Simulation summary

## antimony(III) oxyfluoride (space group P21/c, monoclinic), gap: HSE06, wavelength: 193, period: 100, width: 30, height: 150
Meep, on r2SCAN+D4 with the gap of HSE06 results
wire grid polarizer contrast ratio at 193 nm: 24.5 dB
WGP transmittance at 193 nm: 33 %

## nickel manganese oxide (Ni2MnO3) (space group P-3m1, trigonal)
Meep, on r2SCAN with the gap of HSE06 results
wire grid polarizer contrast ratio at 193 nm: 14.4 dB
WGP transmittance at 193 nm: 39 %

## indium nitride (space group R3m, rhombohedral)
Meep, on r2SCAN results
wire grid polarizer contrast ratio at 193 nm: 39.4 dB
WGP transmittance at 193 nm: 29 %

## GeClF (space group P213), gap: HSE06, wavelength: 193, period: 100, width: 30, height: 100
Meep, on r2SCAN with the gap of HSE06 results
wire grid polarizer contrast ratio at 193 nm: 23.5 dB
WGP transmittance at 193 nm: 42 %

## palladium gold oxide (Pd5Au2O8) (space group P-1, triclinic), gap: own, wavelength: 193, period: 100, width: 30, height: 150
Meep, on r2SCAN with the gap of VASP's r2SCAN results
wire grid polarizer contrast ratio at 193 nm: 25.9 dB
WGP transmittance at 193 nm: 28 %

## ZrScLi2Sb8O15N (space group C2, monoclinic)
Meep, on r2SCAN+rVV10 with the gap of HSE06 results
wire grid polarizer contrast ratio at 193 nm: 43.0 dB

## Hg3As4O8 (space group P2/c, monoclinic)
Meep, on r2SCAN+rVV10 with the gap of HSE06 results
wire grid polarizer contrast ratio at 193 nm: 33.1 dB
WGP transmittance at 193 nm: 30 %

## calcium bismuth oxide (CaBi2O4) (space group C2/m, monoclinic)
Meep, on r2SCAN with the gap of HSE06 results
wire grid polarizer contrast ratio at 193 nm: 50.1 dB
WGP transmittance at 193 nm: 27 %

## GaMgTeIBr (space group R3m, rhombohedral), gap: HSE06, wavelength: 193, period: 100, width: 30, height: 150
Meep, on r2SCAN+rVV10 with the gap of HSE06 results
wire grid polarizer contrast ratio at 193 nm: 31.9 dB
WGP transmittance at 193 nm: 27 %

## Al2Y2Rb2OS6 (space group P-31m, trigonal)
Meep, on r2SCAN with the gap of HSE06 results
wire grid polarizer contrast ratio at 193 nm: 33.6 dB
WGP transmittance at 193 nm: 26 %

## Dy2Ni3P3O (space group P4/nmm)
Meep, on r2SCAN results
wire grid polarizer contrast ratio at 193 nm: 38.6 dB
WGP transmittance at 193 nm: 27 %

## barium iron selenide (BaFe2Se3) (space group Pmc21, orthorhombic), gap: HSE06, wavelength: 193, period: 100, width: 30, height: 150
Meep, on r2SCAN with the gap of HSE06 results
wire grid polarizer contrast ratio at 193 nm: 34.6 dB
WGP transmittance at 193 nm: 27 %

## T′-PdLa2O4 (space group I4/mmm, tetragonal)
Meep, on r2SCAN results
wire grid polarizer contrast ratio at 193 nm: 38.6 dB
WGP transmittance at 193 nm: 28 %

## Sc5Y10TlK14S30 (space group C2/m, monoclinic), gap: HSE06, wavelength: 193, period: 100, width: 28, height: 150
Meep, on r2SCAN with the gap of HSE06 results
wire grid polarizer contrast ratio at 193 nm: 42.2 dB
WGP transmittance at 193 nm: 33 %

## Th2PN2H (space group Cmcm, orthorhombic)
Meep, on r2SCAN+D4 with the gap of HSE06 results
wire grid polarizer contrast ratio at 193 nm: 25.6 dB
WGP transmittance at 193 nm: 28 %

## strontium magnesium zinc nitride (SrMgZnN2) (space group P-3m1, trigonal)
Meep, on r2SCAN with the gap of HSE06 results
wire grid polarizer contrast ratio at 193 nm: 49.5 dB
WGP transmittance at 193 nm: 28 %

## cesium dysprosium bismuth sulfide (Cs4Dy3BiS8) (space group R-3m, rhombohedral)
Meep, on r2SCAN with the gap of HSE06 results
wire grid polarizer contrast ratio at 193 nm: 35.6 dB
WGP transmittance at 193 nm: 29 %

## strontium bismuth oxide (SrBi2O4) (space group C2/c, monoclinic)
Meep, on r2SCAN with the gap of HSE06 results
wire grid polarizer contrast ratio at 193 nm: 42.0 dB
WGP transmittance at 193 nm: 28 %

## Hf2GeN4 (space group Fd-3m, cubic)
Meep, on r2SCAN results
wire grid polarizer contrast ratio at 193 nm: 33.2 dB
WGP transmittance at 193 nm: 30 %